crystal	case	theory	remark	result
bare α-Al2O3(0001)	reaction Zr(NEtMe)4 → Zr(NEtMe)3* + NEtMe* (dissociative adsorption), calculated in a cell of 1.37 square nanometers	rev-vdW-DF2//r2SCAN+rVV10	r2SCAN+rVV10 missed its lab check on barriers	transition-state energy above the adsorbed reactants 0.67 eV; relative energy of the TS (separated reactants = 0) -5.31 eV; E$_a$ (reverse) 0.09 eV
isolated (0001)-oriented La$_2$O$_3$ film with 8 cation layers, taken from the hexagonal P-3m1 structure	orientation given in the axes of a 3.9 × 3.9 × 6.1 Å cell, both faces clean	r2SCAN+rVV10	not checked against measurements; the k-mesh can miss a band edge	electron affinity E$_{vac}$ − E$_C$ (bulk E$_C$, avg. of both faces) 1.41 eV
amorphous InGaZnO4	O atom (bonded to 1 In and 2 Ga; 2.92 Å from the defect) at an O vacancy holding one H (charge -1; as H on metal; the missing O was bonded to 1 Ga and 3 Zn; nearest metals Zn at 1.6 Å, Zn at 1.8 Å, Ga at 1.9 Å, Zn at 2.0 Å and In at 3.4 Å)	r²SCAN	such values missed their lab check; a learned potential made the glass; metals trap two of the electrons, and in HSE06 such forms are almost never as stable as charge +1	¹⁷O quadrupole coupling constant (C_Q) 5.42 MHz; electric field gradient asymmetry parameter 0.64
clean TiN(100)	ordered monolayer of the thiol C6H5F9S (R-SH → RS* + ½ H2, R = 1H,1H,2H,2H-perfluorohexyl), molecular coverage 3.74 nm⁻², 2 per periodic cell	rev-vdW-DF2	this kind of calculation missed its lab check; such changes were mostly too negative	work function change upon coating 2.50 eV